Simulation summary

In$_{2}$Bi$_{2}$Se$_{5}$ (P$\bar{3}$m1) by r2SCAN+rVV10 => magnetic moment per atom 0.00 Bohr magnetons per atom
In$_{3}$PdMg$_{6}$ (P2$_{1}$/m) by r2SCAN+rVV10 => magnetic moment per atom 0.00 Bohr magnetons per atom
Ga$_{4}$PuLi (P$\bar{6}$m2) by r2SCAN+rVV10 (remark: the magnetic order is undecided) => magnetic moment per atom 0.87 Bohr magnetons per atom
CaMgTi2O6 (R3) by r2SCAN meta-GGA => magnetic moment per atom 0.00 Bohr magnetons per atom
MgZn4Te5 (P3m1) by r2SCAN+rVV10 => magnetic moment per atom 0.00 Bohr magnetons per atom
HgCs$_{2}$Te (Fm$\bar{3}$m) by r2SCAN+rVV10 => magnetic moment per atom 0.00 Bohr magnetons per atom
ZrCuCd (P4/nmm) by r2SCAN meta-GGA => magnetic moment per atom 0.00 Bohr magnetons per atom
Ir$_{5}$Mn (C2/m) by r2SCAN meta-GGA => magnetic moment per atom 0.00 Bohr magnetons per atom
CrB-type ScSi by r2SCAN meta-GGA => magnetic moment per atom 0.00 Bohr magnetons per atom
trigonal IrTe$_{2}$ by r2SCAN+D4 => magnetic moment per atom 0.00 Bohr magnetons per atom
GaCu$_{2}$Ba (R$\bar{3}$m) by r2SCAN meta-GGA => magnetic moment per atom 0.00 Bohr magnetons per atom
NiSeO$_{4}$ (Cmcm) by r2SCAN meta-GGA => magnetic moment per atom 0.00 Bohr magnetons per atom
PaFeBa$_{4}$O$_{8}$ (Cmmm) by r2SCAN meta-GGA => magnetic moment per atom 0.00 Bohr magnetons per atom
Fe$_{7}$BP$_{8}$O$_{32}$ (P1) by r2SCAN+U (remark: the magnetic order is undecided) => magnetic moment per atom 0.10 Bohr magnetons per atom
Ti$_{3}$Si$_{4}$ (Cmcm) by r2SCAN meta-GGA => magnetic moment per atom 0.00 Bohr magnetons per atom
Ga$_{2}$Pd$_{13}$ (C2/m) by r2SCAN meta-GGA => magnetic moment per atom 0.00 Bohr magnetons per atom
Y2CuSi3 (Fmmm) by r2SCAN meta-GGA => magnetic moment per atom 0.00 Bohr magnetons per atom
ordered Na$_{0.5}$Li$_{0.5}$AuGe (Pmn2$_{1}$) by r2SCAN meta-GGA => magnetic moment per atom 0.00 Bohr magnetons per atom
W$_{8}$RhAl$_{15}$O$_{48}$ (P312) by HSE06 hybrid DFT => magnetic moment per atom 0.00 Bohr magnetons per atom
Sc5Sb4S (I4/mmm) by r2SCAN+rVV10 => magnetic moment per atom 0.00 Bohr magnetons per atom
GaScZnO$_{4}$ (R3m) by r2SCAN meta-GGA => magnetic moment per atom 0.00 Bohr magnetons per atom
Cd$_{3}$Y (Cmcm) by r2SCAN+rVV10 => magnetic moment per atom 0.00 Bohr magnetons per atom
Ag$_{2}$PdCs$_{2}$ (R$\bar{3}$m) by r2SCAN+rVV10 (remark: the magnetic order is undecided) => magnetic moment per atom 0.06 Bohr magnetons per atom
CuBiOTe (P4/nmm) by r2SCAN+rVV10 => magnetic moment per atom 0.00 Bohr magnetons per atom
Sc$_{3}$SbS (C2/c) by r2SCAN meta-GGA => magnetic moment per atom 0.00 Bohr magnetons per atom
Nb$_{7}$AuLi$_{24}$O$_{32}$ (R3m) by r2SCAN meta-GGA => magnetic moment per atom 0.00 Bohr magnetons per atom
GaCd$_{2}$CuTe$_{4}$ (I$\bar{4}$2m) by HSE06 hybrid DFT => magnetic moment per atom 0.00 Bohr magnetons per atom
SnTe3 (P21/m) by r2SCAN+rVV10 => magnetic moment per atom 0.00 Bohr magnetons per atom
NiSnP (Pbca) by r2SCAN meta-GGA => magnetic moment per atom 0.00 Bohr magnetons per atom
CdHf$_{3}$N (Pm$\bar{3}$m) by r2SCAN meta-GGA => magnetic moment per atom 0.00 Bohr magnetons per atom
InAuMg (F$\bar{4}$3m) by r2SCAN meta-GGA => magnetic moment per atom 0.00 Bohr magnetons per atom
CdPt$_{3}$ (Pm$\bar{3}$m) by r2SCAN meta-GGA => magnetic moment per atom 0.00 Bohr magnetons per atom